crystal & space group & case & theory & remark & result \\
\hline
TlCuNpSe$_3$ & Cmcm & - & r2SCAN+rVV10 shifted to the HSE06 gap & - & long-wavelength refractive index 2.95; optical permittivity ε$_{opt}$ 8.68; n at 589 nm 3.46; long-wavelength refractive-index anisotropy 0.279; optical anisotropy Δn (589 nm) 0.785; E$_{onset}$ (direct absorption, α = 1/μm) 1.69 eV \\
BaFe$_2$I$_8$ & C2/m & - & r2SCAN+U+rVV10 & - & EFG V$_{zz}$ (Ba) -7.21 ×10²¹ V/m²; barium electric field gradient (EFG) asymmetry parameter 0.32; magnitude of e²qQ/h at the Ba site 41.1 MHz; highest pure quadrupole resonance frequency of barium 20.9 MHz; EFG V$_{zz}$ (Fe) -2.36 ×10²¹ V/m²; iron electric field gradient (EFG) asymmetry parameter 0.06 \\
KEuBr$_3$ & Cmcm & - & r2SCAN+rVV10 & - & site-resolved magnetic moment (Eu) 6.89 Bohr magnetons \\
Eu$_2$PtSi$_3$ & P6/mmm & - & DFT (r2SCAN) & - & μ$_{0M}$ 0.63 T; spin polarization P at the Fermi energy 60 % \\
monoclinic Sc$_2$O$_3$ & - & - & DFT (r2SCAN) & - & effective mass of electrons 3.10 m_e \\
Sr$_3$Au$_4$Al$_2$ & C2/m & - & DFT (r2SCAN) & - & ε′(633 nm) -6.6; imaginary part of the relative permittivity at 633 nm 14 \\
RaGeN$_2$ & Cmce & - & DFT (r2SCAN) & - & volume per atom 17.5 Å³ per atom \\
YTi$_2$Co$_3$ & P4/mmm & - & DFT (r2SCAN) & - & minimum titanium–cobalt bond distance d$_{min}$ 2.54 Å; minimum yttrium–cobalt bond distance d$_{min}$ 2.94 Å \\
LaCoNi$_4$ & Cmmm & - & DFT (r2SCAN) & - & site-resolved magnetic moment (La) -0.13 Bohr magnetons; site-resolved magnetic moment (Co) 1.92 Bohr magnetons \\
LaMg$_2$Ga$_4$ & Immm & - & DFT (r2SCAN) & - & ε′(633 nm) 4.8; imaginary part of the relative permittivity at 633 nm 23 \\
CuMg$_{30}$NiO$_{32}$ & P4/mmm & - & r2SCAN+U & - & calculated band gap 0.76 eV \\
Pd$_2$Pt$_8$Sb & C2/m & - & DFT (r2SCAN) & - & palladium 4d occupation number per atom 9.3; centre of gravity of the occupied Pd 4d states with respect to the Fermi energy -2.66 eV; platinum 5d occupation number per atom 9.0; centre of gravity of the occupied Pt 5d states with respect to the Fermi energy -3.29 eV; antimony 5s occupation number per atom 1.6; centre of gravity of the occupied Sb 5s states with respect to the Fermi energy -10.88 eV \\
Y$_2$Ir$_5$B$_4$ & Fmmm & 193Ir Mössbauer spectrum & DFT (r2SCAN) & - & ⟨δ⟩ relative to Ir metal 0.23 mm/s \\
YMnC2 & Amm2 & - & DFT (r2SCAN) & metallic, and in good metals electrons carry most of the heat & K/μ 1.42; longitudinal sound velocity 7.09 km/s; shear sound velocity 4.27 km/s; average speed of sound 4.72 km/s; Debye temperature 601 K; glass limit of κ$_{lat}$ 1.6 W m-1 K-1 \\
Au2AgGe & Fm-3m & - & DFT (r2SCAN) & - & ε′(633 nm) -1.4; imaginary part of the relative permittivity at 633 nm 32 \\
Sr3Ga2Al2 & C2/m & - & DFT (r2SCAN) & - & gallium 4s occupation number per atom 1.4; centre of gravity of the occupied Ga 4s states with respect to the Fermi energy -5.77 eV; gallium 4p occupation number per atom 2.7; centre of gravity of the occupied Ga 4p states with respect to the Fermi energy -1.30 eV; aluminum 3p occupation number per atom 2.7; centre of gravity of the occupied Al 3p states with respect to the Fermi energy -1.95 eV \\